iridium oxide (IrO2) (space group P42/mnm, no. 136), C_i migration, at rest C takes a site of O and pushes that atom out, at the highest saddle for diffusion along [001], C next to 2 O by DFT-r2SCAN -> minimum C-O distance 1.32 Å, d(C–nearest ideal Ir site) 1.41 Å, site-to-site distance d for the C jump 0.84 Å